Calculated properties

PBEsol on HSE06 geometries run on monoclinic ZrO2 (P21/c), N on O's site next to a vacancy of O, charge 0, spin 1/2, on the O site with 4 Zr at a mean 2.21 Å and the O site with 3 Zr at a mean 2.09 Å, about C1 symmetry, nucleus: Zr with 6 O at 2.08 to 2.28 Å and 1 N at 2.21 Å, 6.23 Å from the atom with the most spin finished: Voronoi atomic spin population ρ = 0.010 electrons
r2SCAN run on a-InGaZnO4 (cooling rate 270 K/ps), Ga atom (bonded to 4 O at 1.80 to 1.88 Å), sample 2, generated by quenching, no defect introduced (remark: such values missed their lab check; a learned potential made the glass) finished: ⁷¹Ga QCC (C_Q) = 13.9 MHz, electric-field-gradient (EFG) asymmetry η = 0.56
PBE0-D3(BJ)//ωB97X-D3(BJ) run on AsCl2⁻ formation by electron attachment to gas-phase AsHCl2 with loss of a neutral hydrogen atom (remark: not checked against measurements; a ground state's spin is unsure) finished: thermodynamic energy threshold E_thr at 0 K = 0.99 eV
B2GP-PLYP-D3(BJ)//ωB97X-D3(BJ) run on gas-phase dissociative electron attachment e⁻ + AlF3(SMe2) → AlF2(SMe2)⁻ (as loosely held pieces) + F (remark: not checked against measurements) finished: thermodynamic energy threshold E_thr at 0 K = 5.68 eV
transition-state theory on r²SCAN+rVV10 run on organosilicate glass (SiCOH) with one methyl group to each Si (modelled as Si22C22O33H66), reaction Si-CH3 + H2 → Si-H + CH4 of one molecule with one Si-CH3 bond, at one 1.85 Å bond picked as typical, with the attacked Si bonded to 3 O and 1 C, and the leaving C to 3 H and 1 Si at angles of 110°, 111° and 112° to the bond (remark: not checked against measurements; the glass is a bond-switching model; other bonds change too; may be several orders of magnitude too high; no tunnelling or back reaction) finished: log₁₀ k (k in s⁻¹, from the reactant complex, 25 °C) = -40.5, log₁₀ of the pseudo-first-order rate constant per bond in s⁻¹, in equilibrium with gas at 1 bar and 25 °C = -46.1
PBEsol on r²SCAN geometries run on rhodium in place of an zirconium atom in amorphous Zr41Si11N48, site-averaged (remark: not checked against measurements; a learned potential made the glass; some hops don't start from their lowest state; some hops differ from the host atom's; sites were chosen for an easy hop of the host's atom) finished: attractive interaction energy with a neighbouring Zr vacancy (negative if repulsive) = -0.30 eV, activation energy of the vacancy hop relative to that of Zr itself (difference in barriers minus vacancy binding) = -0.67 eV
PBEsol ΔSCF on r²SCAN+rVV10 geometries run on bare NiSi(010), in the setting Pnma, whose b is the shortest axis, Si atom (bonded to 3 H, and to 2 Ni of the surface; one of 2 alike) of intact adsorbed Si2H6, coverage 0.89 per nm² (remark: not checked against measurements; the thin slab distorts; the surface is metastable, as it has a lower form; at best metastable, as a reacted form is lower) finished: Si 2p3/2 core-level shift relative to Si bonded to 3 H and one Si in gas-phase Si2H6 after adding the work function of the adsorbate-free surface = -1.96 eV
r²SCAN + Boltzmann transport with a constant mean free path run on Sc3RhC4 (Immm, No. 71), crystal structure from r²SCAN, cell edges a, b, c in order of increasing length (remark: this method missed its lab check; the lattice has imaginary phonons at 295 K in one or more functionals; a component's sign depends on the scattering that is assumed; so anisotropic that a polycrystal's value can lie far from the mean) finished: initial slope dρ_H/dB of the ordinary Hall resistivity for B ∥ a at 295 K (negative if electron-like) = -3.49 ×10⁻¹⁰ m³/C, low-field ordinary Hall constant at 295 K for a field applied along the b direction (positive if hole-like) = 6.77 ×10⁻¹⁰ m³/C, low-field ordinary Hall coefficient RH at 295 K for B ∥ c = 3.03 ×10⁻¹⁰ m³/C, directional mean of the ordinary Hall coefficient for ωcτ ≪ 1 at 295 K (RH < 0 for electrons) = 2.10 ×10⁻¹⁰ m³/C